{"compound": "CrTi2Te4", "space_group": "C2/m, monoclinic", "system": "spins 120° spiral", "method": "DFT-LDA", "net magnetization [μB per atom]": 0.00}
{"compound": "RbIn2TiCl6", "space_group": "R3, rhombohedral", "system": "+1.5% biaxial strain in the (0001) plane, other dimensions held", "method": "AM05", "net magnetization [μB per atom]": 0.10}
{"compound": "RuBi6O12", "space_group": "R-3", "method": "r2SCAN meta-GGA", "net magnetization [μB per atom]": 0.11}
{"compound": "Fe4STe3", "space_group": "P4mm, tetragonal", "system": "+4.5% biaxial strain in the (001) plane", "method": "DFT-LDA", "net magnetization [μB per atom]": 0.57}
{"compound": "Ni5Si", "space_group": "Cmmm, orthorhombic", "system": "+1.6% biaxial strain in the (001) plane, other dimensions held", "method": "DFT (PBEsol)", "net magnetization [μB per atom]": 0.13}
{"compound": "CoPt2Cu2", "space_group": "P-3m1", "system": "+1.2% uniaxial strain along [0001]", "method": "r2SCAN meta-GGA", "net magnetization [μB per atom]": 0.47}
{"compound": "Cs3RbRhO4", "space_group": "Cm", "system": "+1.8% shear strain between [010] and [100]", "method": "DFT-LDA", "net magnetization [μB per atom]": 0.33}
{"compound": "TiVMo2O6", "space_group": "R3, rhombohedral", "system": "-2% uniaxial strain along [0001]", "method": "DFT (PBEsol)", "remark": "doubtful", "net magnetization [μB per atom]": 0.10}
{"compound": "Mn4SnSe8", "space_group": "R-3m, rhombohedral", "system": "spins ferromagnetic", "method": "DFT-LDA", "net magnetization [μB per atom]": 1.06}
{"compound": "TiHf2VO8", "space_group": "C222", "system": "+2% biaxial strain in the (100) plane, other dimensions held", "method": "HSE12", "net magnetization [μB per atom]": 0.08}
{"compound": "MgMn2O4", "space_group": "Cmcm, orthorhombic", "method": "HSE06 hybrid DFT", "net magnetization [μB per atom]": 1.14, "experiment": "MgMn2O4 (phase not stated): saturation moment per atom 0.029 μB (4.2 K, approximate)"}
{"compound": "BaSrTiRuO6", "space_group": "F-43m, cubic", "system": "+3% uniaxial strain along [111]", "method": "r2SCAN meta-GGA", "net magnetization [μB per atom]": 0.20}